First-principles data

harmonic transition-state theory on rev-vdW-DF2 run on the reaction Al(CH3)3F* + RhF5* → Al(CH3)2F* + Rh(CH3)F5* on Rh(111) (remark: this method missed its lab check on barriers; only an estimate, as no saddle converged; further bonds break past the saddle) finished: log10(k_rev/s⁻¹) at 300 °C, per site at unit coverages = 0.8
DFT-HSE06 run on c-silicon, substitutional sulfur impurity paired with a single vacancy, charge -1, spin 1/2, about Cs symmetry, nucleus: Si with 4 Si at 2.36 to 2.40 Å, 4.14 Å from the atom with the most spin, mean of 2 alike (remark: sensitive to the k-mesh; rough, as it's sensitive to the k-mesh; the isotropic part lacks core polarization) finished: smallest-magnitude principal value of the ²⁹Si hyperfine tensor = -27.8 MHz, ²⁹Si principal hyperfine coupling constant (intermediate in magnitude) = -28.9 MHz, largest-magnitude principal value of the ²⁹Si hyperfine tensor = -40.2 MHz
r²SCAN+rVV10 on r²SCAN geometries run on Mn atom dissolved interstitially in amorphous SiO2, averaged over cells with only the lowest-energy site of each counted (remark: not checked against measurements; a learned potential made the glass) finished: transition level ε(2+/+) measured from the VBM = 3.05 eV, transition level ε(+/0) measured from the VBM = 3.58 eV
PBE0-D3(BJ) run on gas-phase reaction SiCl → Si + Cl finished: Si-Cl bond distance to the departing ligand in the reactant complex = 2.068 angstrom, total WMBO to the leaving ligand = 1.19, relaxed force constant (1/compliance constant) of the scissile bond = 258 N/m, sum of Bader atomic charges over the leaving ligand in the reactant = -0.76 e, ΔE_elec for dissociation into unrelaxed fragments = 432 kJ/mol
r²SCAN-D4/SMD//B3LYP-D4 run on aqueous cleavage of the Si-O bond of SiH3-OSiH3 (a cluster model of hydrogen silsesquioxane) by water (helped by H3PO4), extra explicit waters: 3, etchant: 1 M, mechanism: associative, path: alternative to the lowest found (remark: this method missed its lab check) finished: Gibbs free energy of activation ΔG‡ at 25 °C for the greatest climb from the reactants or any previously reached minimum = 76.4 kJ/mol
CCSD(T)//ωB97X-D3(BJ) run on gas-phase dissociative electron attachment e⁻ + InH2Me → InHMe + H⁻ (remark: not checked against measurements) finished: thermochemical threshold at 0 K = 2.31 eV
PBE0-D3(BJ)/SMD//B3LYP-D4 with no outer waters run on aqueous conversion of [Co(CH2N5)(H2O)5]⁺ (octahedral, quartet, ligand bound by 1 ring N) to [Co(CH2N5)(H2O)4]⁺ (trigonal bipyramidal, quartet, ligand bound by 1 ring N), balanced by liquid water; ligand, in any protonation state: 5-aminotetrazolate (remark: not checked against measurements) finished: ΔG° at 25 °C = 16.0 kJ/mol
PBE0-D3(BJ)//ωB97X-D3(BJ) run on the gas-phase dissociative electron attachment e⁻ + SiCl3(NEtMe) → SiCl3⁻ + NEtMe (remark: not checked against measurements) finished: thermochemical threshold at 0 K = 1.13 eV
LAK + Boltzmann transport with a constant mean free path run on Ti2Cu (space group No. 139), at the r2SCAN equilibrium geometry (remark: not checked against measurements) finished: three-axis average of the transverse orbital MR at a field-mean free path product of 100 T nm = 0.58 %, three-axis average of the transverse orbital MR at a field-mean free path product of 1000 T nm = 24 %, three-axis-averaged longitudinal orbital magnetoresistance at Bλ = 100 T·nm = 0.39 %, three-axis-averaged longitudinal orbital magnetoresistance at Bλ = 1000 T·nm = 13 %
r²SCAN+rVV10//rev-vdW-DF2 run on Ir(CH2CHCH2)2(CH2CHCH)* → Ir(CH2CHCH2)2* + CH2CHCH* on Si-terminated IrSi(011) (b < a < c) (remark: the same calculation in rev-vdW-DF2 missed its lab check) finished: activation energy from the adsorbed reactant = 0.82 eV
HSE06-D3(BJ)//r²SCAN+rVV10 run on amorphous HfO2 film surface with an areal OH density of 6.7/nm², inhibitor layer of pivalic acid (bound by tBuCOOH + OH* → C5H9O2* + H2O), 1.19 nm² supercell (remark: r2SCAN+rVV10 missed its lab check on layers' densities and losses; one patch of a glass that a learned potential made) finished: reaction energy per newly adsorbed molecule as the surface density rises from 0 to 0.8 molecules/nm² = -0.70 eV, reaction energy per newly adsorbed molecule as the surface density rises from 0.8 to 1.7 molecules/nm² = -0.99 eV, reaction energy per newly adsorbed molecule as the surface density rises from 1.7 to 2.5 molecules/nm² = -0.82 eV, reaction energy per newly adsorbed molecule as the surface density rises from 2.5 to 3.3 molecules/nm² = -0.70 eV, reaction energy per newly adsorbed molecule as the surface density rises from 3.3 to 4.2 molecules/nm² = 0.61 eV
rev-vdW-DF2//r²SCAN+rVV10 run on amorphous InGaZnO4 with 6.9 OH per nm², reaction O-H* + O-Mg(C5H5)* → (O)2Mg* + CpH (later ligand exchange; following O-H* + MgCp2 → O-Mg(C5H5)* + CpH; the grafted Mg is bonded to one O and one OH of the surface), 1.16 nm² cell (remark: r2SCAN+rVV10 missed its lab check on barriers; may be largely strain; one patch of a glass that a learned potential made) finished: activation energy Ea = 0.46 eV, Ea,rev (from adsorbed products) = 0.33 eV, overall activation energy, largest rise from any state to a later one, with desorption included = 0.87 eV
TASK run on O vacancy near the interface of a HfO2 and SiO2 bilayer on Si(110), HfO2 outermost, in amorphous HfO2, 2.9 Å from the first SiO2/HfO2 interface (interface 2), site coordinated by 4 Hf (remark: one site in one model; a metastable level in HSE06; the glass itself may hold the carrier; a nearby site is lower; a lower state of another sort isn't counted; the same calculation in HSE06 missed its lab check) finished: ε(+1/0) − E_VBM, Si = 0.97 eV
ωB97M-V/SMD//B3LYP-D4 run on first intermediate in the aqueous oxidation of the In-P bond of In(OH)2(H2O)-PH2 (a cluster model of InP) by H2O2 with H3O⁺, 3 further explicit waters, etchant at 1 mol/L, its parts already together, multistep oxidation; at this point: with the bond whole and no new group other than water on the metal after the oxidant has split finished: In–P(leaving group) Wiberg bond index = 0.60, net atomic charge of the indium centre from intrinsic atomic orbitals = 1.45 e, net atomic charge of the leaving P from IAO population analysis = 0.78 e
DFT-HSE06 run on 4H-silicon carbide (space group No. 186), boron dopant on a carbon site paired with a phosphorus dopant on a silicon site, minimum-energy configuration at every charge state (remark: not checked against measurements) finished: relaxation volume in charge state 0 = 2.3 Å^3, slope of the defect formation energy versus biaxial strain in the (001) plane (tensile positive) for charge state 0 = -59 meV/%, formation energy change per unit tensile strain under [100] uniaxial stress, defect charge 0 = -23 meV/%
optB88-vdW//rev-vdW-DF2 run on Ta(NH2)Cl5* dissociation to Ta(NH)Cl5* + H* over ε-TaN(10-11) with N termination (remark: this method puts whole depositions too far uphill) finished: surface reaction energy ΔE, each adsorbate in its own cell = -1.93 eV